PET-MAD-S 1.6+D3(BJ) (machine-learned potential) gives orthorhombic Al5P2As3 (space group Imm2) a bulk elastic modulus of 74 GPa.
SevenNet-0 (machine-learned potential) predicts that trigonal In2GaSbAs2 (space group P3m1) (-1.6% uniaxial strain parallel to [0001]) has a cell volume per atom of 30 Å³ per atom.